compound & space group & system & method & surface energy per unit area [J/m2] \\
\hline
Mo5 Ta1 W4 & P4/mmm, tetragonal & (110) surface plane, 8.9 Å thick film & EAM (force field) & 2.33 \\